First-principles data

WC run on Pd4AuAgSn4 in Pm finished: density of states within about 0.2 eV of the Fermi level = 0.348 states/eV per atom
PBEsol run on Pb2CdSnSe2S2 in #6, (100) plane strained biaxially by -0.8% finished: volume = 24.7 Å³ per atom
PBEsol run on titanite-type CaGe2O5 in C2/c finished: hole mass (harmonic mean over directions) = 2.582 m_e
PET-OMAD-S (machine-learned potential) run on tetragonal CaTiO3 in I4/mcm, +0.8% uniaxial strain along [100] finished: energy relative to the unstrained cell = 0.522 meV/atom, uniaxial stress, positive in tension = 1.870 GPa
HISS run on BaGa2Se2Te2 in #66 finished: lowest optical phonon at the zone centre (negative if imaginary) = 31.77 cm⁻¹
r²SCAN run on Sr3Cu2Fe2O5S2 in #139 finished: density of states within about 0.4 eV of the Fermi level = 0.223 states/eV per atom, spin polarisation near the Fermi level = -46.41 %, largest spin moment on one atom = 3.950 μB
MACE-MPA-0 (machine-learned potential) run on Sr2RhCoN in #123 finished: volume = 21.9 Å³ per atom
RPA@r2SCAN run on ThSi2-type yttrium disilicide finished: energy of formation = -0.52 eV per atom